* t-HfO2 (101) slab in vacuum (P42/nmc, 6 cation layers), indexed on a 3.6 × 3.6 × 5.2 Å cell, with 2 H2O taken up on each face, doped with 1 Ti for Hf per 45 Å² cell, dopants in the second cation layer at the face with the lower vacuum level before doping: r2SCAN+rVV10 (remark: not checked against measurements; the doped film is only metastable) energy to dissolve rutile TiO2 in the host and precipitate monoclinic HfO2 -0.015 eV per Ti
* a free-standing (001) film of 6 cation layers cut from antipolar orthorhombic (Pbca) ZrO2, indexed on a 10.1 × 5.3 × 5.1 Å cell, bare, doped with 1 Ti for Zr per 53 Å² cell, dopants in the second cation layer: PBEsol on r2SCAN+rVV10 geometries (remark: not checked against measurements; includes a lasting rearrangement of the host) energy to dissolve rutile TiO2 in the host and precipitate monoclinic ZrO2 0.206 eV per Ti, change in vacuum-level offset upon doping (face nearer the dopants minus far face) 0.66 eV
* unsupported 6-cation-layer (111) slab cleaved from ferroelectric o-Hf0.5Zr0.5O2 (Pca21), polar axis c, Hf and Zr in alternate planes, with 1 × (OH⁻ added on the positive face and H⁺ added on the negative face), doped with 1 Ti for Hf per 45 Å² cell, dopants in the outermost cation layer at the polarization's negative face: LDA on r2SCAN+rVV10 geometries (remark: not checked against measurements) energy to dissolve rutile TiO2 in the host and precipitate monoclinic HfO2 0.113 eV per Ti